one adsorbed C atom on the bare (10-10) surface of GaN by transition-state theory on r2SCAN+rVV10 (remark: this method missed its lab check on barriers; the adatom is metastable, as it's lower once it enters or rearranges the surface) -> adatom hop rate per path along the second-easiest diffusion direction at 25 °C 6.5e-37 s⁻¹, adatom hop rate per path along the second-easiest diffusion direction at 100 °C 4.5e-27 s⁻¹, adatom hop rate per path along the second-easiest diffusion direction at 250 °C 7.6e-16 s⁻¹, adatom hop rate per path along the second-easiest diffusion direction at 400 °C 1.3e-09 s⁻¹
P63mc ZnO containing 1.2×10²¹ cm⁻³ of In_Zn substitutional defects (2.78% of Zn sites), periodic array of neutral dopants, at the undoped r2SCAN lattice, no spin-orbit coupling by TASK on r2SCAN geometries (remark: the same calculation in HSE06 missed its lab check) -> calculated bandgap shift of the undoped host with the same number of added electrons and a uniform compensating background -0.068 eV, optical band gap widening (undoped host, same electron concentration, jellium background) 1.225 eV, optical effective mass of the undoped host with the same number of electrons added in a jellium background 0.458 m_e, bare plasma frequency ω_p of the dopant-free host with equally many electrons in jellium 1.88 eV
hydroxylated monoclinic HfO2(-111), with 2.3 terminal OH and 2.3 bridging OH per nm², N atom (bonded to 2 H and C, and to Hf of the surface; donating an H bond to O) of intact adsorbed aniline, coverage 0.76 per nm² by r2SCAN ΔSCF on r2SCAN+rVV10 geometries (remark: not checked against measurements) -> N 1s CLS vs. N bonded to 2 H and C in gaseous benzenamine -0.45 eV, initial-state part of the N 1s shift (relative to N bonded to 2 H and C in gaseous aniline) 0.98 eV, final-state (screening) part of the N 1s shift (relative to N bonded to 2 H and C in gaseous aniline) -1.43 eV
gaseous PtOBr2⁻, doublet, anion of: dibromooxoplatinum by B2GP-PLYP-D3(BJ)//ωB97X-D3(BJ) -> electronic spin-state splitting E_quartet − E_doublet 0.12 eV